Simulation summary

According to DFT-PBE, the (0 1 0) facet of vanadium tungsten silicide VWSi$_4$ in Cmmm (3.9 Å thick layer) (remark: doubtful: it includes the strain energy of another functional's geometry) has a surface energy of 2.29 J/m2.
According to DFT-PBEsol, the (1 0 0) facet of cadmium oxide CdO in P4$_2$/mnm (12.2 Å thick layer) has a surface energy of 0.56 J/m2. When CdO (Fm-3m) is measured, the mean surface energy is 0.5 J/m² (rough surface enthalpy from heat of dissolution of powder, heat of solution calorimetry).
At the DFT-PBE level, a GaAlNAs(11$\bar{2}$0) slab in R3m (5.4 Å thick layer) shows a surface energy of 0.46 J/m2.
According to DFT-PBE, a Nb2MoCN2(11-20) slab in P-6m2, hexagonal (5.9 Å thin film) has a surface energy of 2.58 J/m2.